First-principles data

LDA gives GeSi2O6 [C222] (-1% biaxial strain in the (001) plane) a volume of 14.3 Å³ per atom. PBE+D3(BJ) gives GaLiSSe [P3m1] (biaxial ε∥ = +1%, (0001) plane) a volume of 21.2 Å³ per atom. MACE-MPA-0 (machine-learned potential) gives Mn2PI [Cm] (remark: doubtful) a volume of 20.8 Å³ per atom. PBE predicts that MgS2Sn [P4/mmm] has a calculated band gap of 0.00 eV. PBEsol gives CoRu2Sn [Fm-3m] a density of states within about 0.2 eV of the Fermi level of 1.589 states/eV per atom, a mean Fermi velocity of 2.055 10⁵ m/s, a spin polarisation near the Fermi level of -25.32 %, a shear modulus (Hill average) of 74.05 GPa, a Young's modulus (Hill average) of 199.5 GPa and an elastic constant C11 of 281.7 GPa. MACE-MPA-0 (machine-learned potential) gives La2ORb2Sb2 [Imm2] (remark: without LO-TO splitting) a highest zone-center phonon of 386 cm⁻¹. PBEsol gives ordered Ba0.5Sr0.5TiO3 [Cm] (biaxial ε∥ = +1%, (001) plane) an energy relative to the unstrained cell of 1.160 meV/atom and a mean in-plane stress, positive in tension of 1.631 GPa. PBE predicts that Hf2NiCu [Amm2] (+1.6% biaxial strain in the (010) plane, other dimensions held) has a mean Fermi velocity of 2.101 10⁵ m/s. WC predicts that AuCu3-type Tl3Y (remark: doubtful) has a density of states within about 0.2 eV of the Fermi level of 0.456 states/eV per atom. r2SCAN predicts that GeO8Si2Zr [C2/m] (at 4 GPa) has a longest distance from O to its first shell of neighbours of 2.035 Å and a change in volume of -1.444 %. r2SCAN predicts that ordered Sn0.125Si0.375Ge0.5 [Pm] has a volume of 22.9 Å³ per atom. SevenNet-0 (machine-learned potential) gives AsLi3O4 [I4/mmm] a bulk modulus of 90 GPa.